Calculated properties

We ran DFT-PBEsol on AlCo₄Pt₄ (space group #139) and found that its G_Hill is 101.9 GPa, its Young's modulus (Voigt–Reuss–Hill average) is 265.4 GPa, its C11 is 340.6 GPa, its C12 is 122.3 GPa, its C13 is 190.4 GPa and its C33 is 326.2 GPa.
When Pd6MnNiS8 (space group P2/m) (+0.5% uniaxial strain along [100]) is calculated with DFT (r2SCAN), the maximum first-shell bond length around nickel is 2.208 Å and the mean transverse normal strain is -0.166 %.
We ran DFT (LDA) on Al₆Si₅ (space group #167) (-1% [0001] uniaxial strain) and found that its calculated minimum direct band gap is 0.868 eV.
We ran v2-sregTM on IrOs₂ (space group #12) and found that its density of states N(E) averaged over approximately EF ± 0.2 eV is 0.781 states/eV per atom.